Simulation summary

Crystal  Symmetry  Case  Method  Remark  Substitution energy [eV]
AuCu₃Zn₄  #123  In_Zn defect, 1 in 16  r2SCAN+SOC  doubtful: it includes the strain energy of another functional's geometry  0.54
FeAl₆Si₂  #189  Ga_Si defect, 1 in 6  HSE06  doubtful: it includes the strain energy of another functional's geometry  0.09